DFT results

NaLaS2 (space group Fd-3m) (temperature: 1200) was studied in PET-MAD, by classical dynamics at 300 K, where its coefficient of linear thermal expansion (CLTE) at 300 K from MD simulations using a universal machine-learning potential equals 19.5 ×10⁻⁶ K⁻¹.

ZrSc (space group Pmmn) (temperature: 1200) was studied in PET-MAD, by classical dynamics at 300 K, where its coefficient of linear thermal expansion (CLTE) at 300 K from MD simulations using a universal machine-learning potential equals 5.8 ×10⁻⁶ K⁻¹.

PbRh$_{3}$CsS$_{2}$ (space group R$\bar{3}$m) (temperature: 1200) was studied in PET-MAD, by classical dynamics at 300 K, where its coefficient of linear thermal expansion (CLTE) at 300 K from MD simulations using a universal machine-learning potential equals 17.0 ×10⁻⁶ K⁻¹.

Within PET-MAD, by classical dynamics at 300 K, Cu$_{2}$Si$_{3}$P$_{5}$ (space group Imm2) (temperature: 1200) is found to have a coefficient of linear thermal expansion (CLTE) at 300 K from MD simulations using a universal machine-learning potential of 7.2 ×10⁻⁶ K⁻¹.

Within PET-MAD, by classical dynamics at 300 K, IrLa$_{2}$I (space group R$\bar{3}$m) (temperature: 1200) is found to have a coefficient of linear thermal expansion (CLTE) at 300 K from MD simulations using a universal machine-learning potential of 15.8 ×10⁻⁶ K⁻¹.

Al4CO4 (space group Cmc21) (temperature: 1600) was studied in PET-MAD, by classical dynamics at 300 K, where its coefficient of linear thermal expansion (CLTE) at 300 K from MD simulations using a universal machine-learning potential equals 5.0 ×10⁻⁶ K⁻¹.

GaNb$_{4}$ScSi$_{3}$ (space group P$\bar{1}$) (temperature: 1600) was studied in PET-MAD, by classical dynamics at 300 K, where its coefficient of linear thermal expansion (CLTE) at 300 K from MD simulations using a universal machine-learning potential equals 9.6 ×10⁻⁶ K⁻¹.

CrB-type NbB (temperature: 1200) was studied in PET-MAD, by classical dynamics at 300 K, where its coefficient of linear thermal expansion (CLTE) at 300 K from MD simulations using a universal machine-learning potential equals 6.5 ×10⁻⁶ K⁻¹.